Computed values

DFT-r2SCAN predicts that Al_Si at the coincidence-site interface between C54 TiSi<sub>2</sub>(001) and wz-AlN(000-1) terminated by N (most stable site, one solute atom per 0.79 nm², matched at 4:9 surface cells, rotated by 0.1°, AlN strained by 2.5% and 1.9%, with a the shortest axis and c the longest) (remark: an idealized interface, with no sites tried inside the AlN) has a nearest Si neighbor distance of the Al solute of 2.57 angstrom, a nearest Ti neighbor distance of the Al solute of 2.76 angstrom, an atoms-in-molecules (AIM) charge of the Al solute atom of 1.28 e, a local magnetic moment of the Al solute from Hirshfeld analysis of 0.00 μ_B and a Voronoi atomic volume of segregated Al of 16.6 Å³.